crystal, system, method, remark, kinetic energy of the scattered F [eV], reflected F energy as a percentage of its incident energy [%], angle of emergence of the backscattered F from the normal [degrees], total scattering angle of reflected F with respect to the incident beam direction [degrees]
Cu(111) without adsorbates, "one impact of a neutral 25 eV F atom, incidence: normal, aim offset: 0.1 Å from the highest Cu, impact parameters: 0.10 Å (Cu, top) and 1.36 Å (Cu, 2.1 Å below top), slab: 0 K", r2SCAN molecular dynamics, "not checked against measurements; the pseudopotentials make the closest collision's repulsion too low; one trajectory, not a mean", 6.50, 26.0, 21, 159